Calculated properties

## trigonal NiSeTe in P3m1, no. 156
GGA-PBE results
density of states within about 0.2 eV of the Fermi level: 0.479 states/eV per atom
mean Fermi velocity: 5.468 10⁵ m/s

## tetragonal Pt3W in I4/mmm, no. 139, (100)-oriented surface, 3.9 Å thin film
GGA-PBEsol results
density of states within about 0.2 eV of the Fermi level: 0.915 states/eV per atom